Calculated properties

We ran r²SCAN+rVV10 shifted to the HSE06 gap on C16H16BeN2O3 (space group P-1) and found that its refractive index at 589 nm in a direction 20° from the b axis is 1.75, its index of refraction at 26° to the a-axis for a wavelength of 589 nm is 1.79 and its index of refraction at 589 nm for light polarized 26° from the c-axis is 2.11.
When Be2GeO7Pm2 (space group P-421m) is calculated with r²SCAN, the shortest Be–O bond length is 1.56 Å, the shortest Ge–O bond length is 1.75 Å and the shortest Pm–O bond length is 2.34 Å.
We ran r²SCAN on Ag2CaMg (space group P4/mmm) and found that its average interband contribution to Im(ε) in the 800–2500 nm range is 20.
When Cl10Cu3K4 (space group I4/mmm) is calculated with r²SCAN+U, the shortest Cu–Cl bond length is 2.33 Å and the shortest K–Cl bond length is 3.15 Å.
We ran r²SCAN on AlCo2 (space group P-3m1) and found that its net magnetic moment μ is 0.96 Bohr magnetons per atom.
We ran r²SCAN on Ca2Cu4GeSn3 (space group P-4m2) and found that its interband contribution to ε_2 at 0.5 eV is 51, its interband contribution to ε_2 at 0.75 eV is 35, its interband contribution to ε_2 at 1 eV is 22, its interband contribution to ε_2 at 1.25 eV is 26, its interband contribution to ε_2 at 1.5 eV is 14 and its interband contribution to ε_2 at 2 eV is 7.2.
When B2TiV (space group Amm2) is calculated with r²SCAN, the unscreened intraband plasma energy is 4.49 eV, the smallest principal Drude plasma energy ħω_p is 3.60 eV, the lowest plasmon frequency is 9.98 eV, the total solar absorptance of an opaque surface is 47 %, the T_lum (film thickness 10 nm) is 25 % and the hyperbolic bandwidth is 0.00 eV.
We ran r²SCAN on Ba3O9TcY2 (space group P-3m1) and found that its ħω_p is 0.29 eV, its Fermi-surface rms average of v_F is 0.76 ×10⁵ m/s, its product of resistivity and mean free path is 480 ×10⁻¹⁶ Ω m², its smallest principal plasma frequency is 0.18 eV, its maximum plasma frequency is 0.34 eV and its product of resistivity and electron mean free path along the most favourable axis is 385 ×10⁻¹⁶ Ω m².
We ran r²SCAN on ScMg2Zn3 (space group P4/mmm) and found that its avg. Bader vol. (Sc) is 12.5 Å³, its avg. Bader vol. (Mg) is 6.4 Å³ and its avg. Bader vol. (Zn) is 26.8 Å³.
We ran r²SCAN+rVV10 on lead monotelluride (space group Cmcm) and found that its m*_e (∥ layers) is 0.94 m_0, its electron DOS mass m_de is 0.68 m_0, its electron effective density of states (Nc) at 300 K is 1.4e+19 cm⁻³, its spacing of the two lowest CBs is 0.41 eV, its hole effective mass is 0.20 m_0 and its hole effective mass parallel to the layers is 0.14 m_0. Measurements on PbTe (halite, Fm-3m) find a hole mass of 0.14 m_e (density-of-states).
We ran r²SCAN+rVV10 on C10H12Cl4CoN2 (space group P-1) and found that its μ_Co is 2.49 Bohr magnetons.
We ran r²SCAN on RhZn2Al6 (space group P-62m) and found that its electronic density of states at the Fermi level N(E_F) is 0.31 per eV per atom.
When CsLiPbF6 (space group P312) is calculated with r²SCAN shifted to the HSE06 gap, the long-wavelength refractive index is 1.47, the high-frequency dielectric constant ε_∞ is 2.15, the index of refraction at 589 nm is 1.48, the long-wavelength birefringence is 0.009, the refractive-index anisotropy at 589 nm is 0.010 and the Abbe value is 48.
When Cs2KTe4U (space group P2/m) is calculated with r²SCAN+rVV10, the shortest U–Te bond length is 2.92 Å, the shortest K–Te bond length is 3.43 Å and the shortest Cs–Te bond length is 3.69 Å.
When MgSi3Y (space group Cmcm) is calculated with r²SCAN, the interband contribution to ε_2 at 0.5 eV is 101, the interband contribution to ε_2 at 0.75 eV is 49, the interband contribution to ε_2 at 1 eV is 39, the interband contribution to ε_2 at 1.25 eV is 34, the interband contribution to ε_2 at 1.5 eV is 29 and the interband contribution to ε_2 at 2 eV is 19.
We ran r²SCAN+U+rVV10 on Mo2O8W (space group C2/m) and found that its m_h* along b is 0.55 m_0 and its effective mass of holes in the a direction is 1.1 m_0.